DFT results

Compound & System & Theory & Remark & Result \\
\hline
Si0.5Ge0.5(100) carrying OH on the Si and H on the Ge of each dimer, alternately on either side of the row & reaction O-H* + MoCl5 → O-MoCl4* + HCl at a full inhibitor layer of (dimethylamino)trimethylsilane (bound by SiMe3(NMe2) + H* → SiC3H9* + C2H7N; 3.3 per nm²), less one molecule per cell,, 10 Pa gas pressure, 1.22 nm² cell & transition-state theory on optB88-vdW//r²SCAN+rVV10 & not checked against measurements; an electron may have moved between the precursor and the surface; one random arrangement of the alloy; with estimated vibrations & log10 of the net rate per site in s⁻¹ at 250 °C, ignoring competing reactions 2.3; log10 of the net rate per site in s⁻¹ at 400 °C, ignoring competing reactions 1.6; log10 of the net rate per site in s⁻¹ at 550 °C, ignoring competing reactions 1.2 \\
amorphous SiO2 surface bearing 4.1 OH groups per nm² & reaction O-H* + HfCl4 → O-HfCl3* + HCl at a full inhibitor layer of phenylphosphonic acid (bound by PhPO3H2 + OH* → PC6H6O3* + H2O; 3.4 per nm²), less one molecule per cell,, 10 Pa gas pressure, 1.45 nm² cell & transition-state theory on optB88-vdW//r²SCAN+rVV10 & not checked against measurements; one patch of a glass that a learned potential made; the slab has a lower form; with estimated vibrations & log10 of the surface reaction rate constant relative to the adsorbed state, k in s⁻¹, T = 250 °C -2.5 \\
bare Cu(111) surface & (cyclopentadienyl)tris(dimethylamido)hafnium adsorbed on a full inhibitor layer of isopropanol (bound by iPrOH → C3H7O* + ½ H2; 3.4 per nm²), lateral cell area: 1.48 nm² & r²SCAN+rVV10 & - & d_min(Hf_molecule–H_inhibitor) 3.01 Å; h(Hf) of the precursor above the uppermost heavy atom of the unperturbed layer 3.9 Å; total Bader charge of the adsorbed molecule 0.01 e \\
amorphous HfO2 with 6.7 OH per nm² & tetrakis(dimethylamido)hafnium adsorbed on a full inhibitor layer of isopropanol (bound by iPrOH + OH* → C3H7O* + H2O; 5.0 per nm²), less one molecule per cell,, 1.19 nm² cell & transition-state theory on optB88-vdW//r²SCAN+rVV10 & not checked against measurements; one patch of a glass that a learned potential made; with estimated vibrations & base-10 logarithm of the rate constant for desorption of the intact molecule in s⁻¹ at 150 °C 9.2; base-10 logarithm of the rate constant for desorption of the intact molecule in s⁻¹ at 250 °C 11.1; base-10 logarithm of the rate constant for desorption of the intact molecule in s⁻¹ at 350 °C 12.4 \\
bare Ru(0001) surface & reaction [C6H6N]* + HfCp2Me2 → Me* + [C6H6N]Hf(C5H5)2Me* (HfCp2Me2 = bis(cyclopentadienyl)dimethylhafnium) at a full inhibitor layer of aniline (bound by aniline → C6H6N* + ½ H2; 1.9 per nm²), less one molecule per cell,, 10 Pa gas pressure, 1.57 nm² cell & transition-state theory on r²SCAN+rVV10 & not checked against measurements; from a constrained structure, not a true saddle; the product can fall back, so it assumes a further step that takes 1 s; with estimated vibrations & log10 of the net rate per site in s⁻¹ at 150 °C, ignoring competing reactions 2.5; log10 of the net rate per site in s⁻¹ at 250 °C, ignoring competing reactions 2.6; log10 of the net rate per site in s⁻¹ at 350 °C, ignoring competing reactions 0.9 \\
W(110), with half a layer of O in threefold hollows (2×1) & reaction Ru(EtCp)2 → C14H17Ru* + H* (by C-H scission, on the surface's metal atoms; Ru(EtCp)2 = bis(ethylcyclopentadienyl)ruthenium) at a full inhibitor layer of aniline (bound by aniline → C6H6N* + ½ H2; 3.5 per nm²), less one molecule per cell,, 1.70 nm² cell, gas at 10 Pa & transition-state theory on r²SCAN+rVV10 & not checked against measurements; assumes that the H is carried off; with estimated vibrations & log10 of the net rate per site in s⁻¹ at 150 °C, ignoring competing reactions -1.7; log10 of the net rate per site in s⁻¹ at 250 °C, ignoring competing reactions -1.5; log10 of the net rate per site in s⁻¹ at 350 °C, ignoring competing reactions -1.4 \\
bare Mo(110) surface & Mo(CO)6 adsorbed on a full inhibitor layer of butyltrihydroxysilane (bound by Si(nBu)(OH)3 → SiC4H11O3* + ½ H2; 5.2 per nm²), less one molecule per cell,, lateral cell area: 1.54 nm² & r²SCAN+rVV10 & not checked against measurements; the reference layer relaxed to a lower form & molecular adsorption energy (negative if bound) -0.47 eV \\
amorphous Al2O3 with 7.2 OH per nm² & H2 adsorbed on a full inhibitor layer of 2,2,6,6-tetramethyl-3,5-heptanedione (enol) (bound by Hthd + OH* → C11H19O2* + H2O; 1.8 per nm²), 1.11 nm² cell & optB88-vdW//r²SCAN+rVV10 & r2SCAN+rVV10 missed its lab check on layers' densities and losses; one patch of a glass that a learned potential made; the slab has a lower form & molecular adsorption energy (negative if bound) -0.15 eV \\
bare TiN(100) & reaction RuO4 → RuO3* + O* at a full inhibitor layer of (dimethylamino)dimethyl(octyl)silane (bound by SiMe2(nOct)(NMe2) → SiC12H28N* + ½ H2; 1.1 per nm²), less one molecule per cell,, 1.78 nm² cell, gas at 10 Pa & transition-state theory on rev-vdW-DF2//r²SCAN+rVV10 & not checked against measurements; from a constrained structure, not a true saddle; its electronic state is in doubt; no saddle was found; other bonds change too; with estimated vibrations & log10 of the net rate per site in s⁻¹ at 150 °C, ignoring competing reactions 4.3; log10 of the net rate per site in s⁻¹ at 250 °C, ignoring competing reactions 4.3; log10 of the net rate per site in s⁻¹ at 350 °C, ignoring competing reactions 4.2 \\
disordered RuO2 layer on Ru(0001), with 3.8 OH per nm² (a model of ruthenium's native oxide) & reaction [C4H9S]* + HfCl4 → Cl* + [C4H9S]HfCl3 at a full inhibitor layer of butanethiol (bound by BuSH + OH* → C4H9S* + H2O; 3.8 per nm²), 1.57 nm² cell & r²SCAN+rVV10 & not checked against measurements; from a constrained structure, not a true saddle; its electronic state is in doubt; one patch of a glass that a learned potential made & ETS relative to the separated reactants 0.01 eV; transition-state energy relative to the adsorbed state 1.43 eV \\
amorphous Si3N4 with 4.3×10¹⁴ cm⁻² NH2 and 4.3×10¹⁴ cm⁻² NH & reaction N-H* + HfCl4 → N-HfCl3* + HCl at a full inhibitor layer of (3-aminopropyl)triethoxysilane (bound by APTES → SiC9H22NO3* + H*; 1.7 per nm²), less one molecule per cell,, 10 Pa gas pressure, 1.16 nm² cell & transition-state theory on optB88-vdW//r²SCAN+rVV10 & not checked against measurements; an unconfirmed saddle; its edge-sharing tetrahedra may be unusually reactive; one patch of a glass that a learned potential made; the slab has a lower form; with estimated vibrations & Ea(from adsorbed state, 250 °C) in the Arrhenius rate law 0.63 eV; log10 of the surface reaction rate constant relative to the adsorbed state, k in s⁻¹, T = 250 °C 7.1; log kb (base 10, backward reaction, s⁻¹) at 250 °C 12.1; log10 of the reactive sticking probability at 250 °C 0.0 \\
silicon (100)-(2×1) surface in which every dimer carries one NH2 group and one hydrogen atom (NH2 always on the same side of the row) & reaction Si-H* + RuCp2 → Si-Ru(C5H5)* + CpH (RuCp2 = bis(cyclopentadienyl)ruthenium), 10 Pa gas pressure, 1.18 nm² cell & transition-state theory on r²SCAN+rVV10 & this method missed its lab check on sticking probabilities & log10 of the net rate per site in s⁻¹ at 150 °C, ignoring competing reactions -18.5; log10 of the net rate per site in s⁻¹ at 250 °C, ignoring competing reactions -14.8; log10 of the net rate per site in s⁻¹ at 350 °C, ignoring competing reactions -12.2; log10 of the net rate per site in s⁻¹ at 450 °C, ignoring competing reactions -10.4 \\
model of the native oxide film on cobalt, wurtzite CoO(0001) with bridging OH at a surface density of 5.7 nm⁻² & reaction [C4H9S]* + MoCl5 → Cl* + [C4H9S]MoCl4 at a full inhibitor layer of butanethiol (bound by BuSH + OH* → C4H9S* + H2O; 5.7 per nm²), 10 Pa gas pressure, 1.40 nm² cell & transition-state theory on optB88-vdW//r²SCAN+rVV10 & not checked against measurements; from a constrained structure, not a true saddle; its electronic state is in doubt; the top may be a constrained point on the way into the layer; this method nearly closes the oxide's gap; with estimated vibrations & log10 of the surface reaction rate constant relative to the adsorbed state, k in s⁻¹, T = 400 °C -7.0; log10 of the reactive sticking probability at 400 °C -17.8 \\
clean (010) surface of orthorhombic NiSi (Pnma, b < a and b < c) & reaction Ru(tmm)(CO)3 → Ru(tmm)(CO)2* + CO* (Ru(tmm)(CO)3 = tricarbonyl(trimethylenemethane)ruthenium) at a full inhibitor layer of butanethiol (bound by BuSH → C4H9S* + H*; 4.4 per nm²), lateral cell area: 1.13 nm² & rev-vdW-DF2//r²SCAN+rVV10 & not checked against measurements; the slab has a lower form & ETS relative to the separated reactants 1.70 eV; transition-state energy relative to the adsorbed state 2.19 eV; inhibitor-induced shift in transition-state energy (inhibited minus uninhibited surface, each at its best site) 2.85 eV; reaction energy with the products still adsorbed, referenced to the separated reactants 1.36 eV \\